Simulation summary

amorphous InGaZnO4 with 6.9 OH per nm², reaction O-GaCl2* + H2O → O-GaCl(OH)* + HCl (co-reactant's ligand exchange; following O-H* + GaCl3 → O-GaCl2* + HCl; the grafted Ga is bonded to one O and one OH of the surface), 1.16 nm² cell by HSE06-D3(BJ)//r²SCAN+rVV10 (remark: not checked against measurements; one patch of a glass that a learned potential made) -> reactant E$_{ad}$ (negative for exothermic adsorption) -0.84 eV, reaction energy with reactants and products at infinite separation 0.78 eV, final-state energy with the by-product desorbed, referenced to the isolated reactants (best site found) 0.61 eV, ΔE$_{rxn}$ from separated reactants to products still adsorbed on the surface 0.31 eV, energy cost of releasing the product molecule from the surface into the gas phase 0.47 eV